| formula | space group | method | remark | formation energy per atom [eV atom⁻¹] |
|---|---|---|---|---|
| SnInAgTe4 | I-4, #82 | DFT (PBEsol) | - | -0.18 |
| Hg3ZnTe4 | R3m, #160 | r²SCAN+rVV10 | doubtful: it includes the strain energy of another functional's geometry | -0.23 |
| CuIr2Sc3 | Cmmm, #65 | r²SCAN-L | doubtful: it includes the strain energy of another functional's geometry | -0.84 |
| Pd4Ca2SiGeAs2 | Amm2, #38 | OFR2 | - | -0.78 |
| SbRhF6 | R-3 | DFT (PBEsol) | - | -1.86 |
| zircon-type scandium orthoarsenate | - | DFT (r2SCAN) | - | -2.50 |
| Si5C2Ge3 | Cm, #8 | SOGGA | - | 0.14 |
| GaAgY | P63/mmc, #194 | hybrid DFT (HSE06) | doubtful: it includes the strain energy of another functional's geometry | -0.54 |
| TlKSrO2 | C2/m, #12 | r²SCAN+D3(BJ) | - | -1.91 |
| CdSrOTe | Cmc21, #36 | MACE-MPA-0+D3(BJ) (machine-learned potential) | - | -1.59 |
| Sr2As2O2S3 | C2/m, #12 | optB86b-vdW | doubtful: it includes the strain energy of another functional's geometry | -1.64 |
| ZnHgSSe | R3m, #160 | PET-MAD-S 1.6 (machine-learned potential) | - | -0.57 |